Calculated properties

According to WC, CsCdIBr2 (P4/mmm) (remark: doubtful: it includes the strain energy of another functional's geometry) has a mixing energy relative to CsCdBr3 and CsCdI3 in the Pm-3m structure of 9.230 meV atom⁻¹.